First-principles data

| crystal | functional | remark | log₁₀ of the forward rate constant k_f (s⁻¹) at 200 °C | log₁₀ of the forward rate constant k_f (s⁻¹) at 300 °C | log₁₀ of the forward rate constant k_f (s⁻¹) at 400 °C | lg(k_rev/s⁻¹) at 300 °C, site-normalised, unit coverages |
|---|---|---|---|---|---|---|
| MoF* dissociation to Mo* and F* on the Mo(321) surface | harmonic transition-state theory on optB88-vdW//rev-vdW-DF2 | the same calculation in rev-vdW-DF2 missed its lab check on barriers | 8.7 | 9.4 | 9.9 | 8.0 |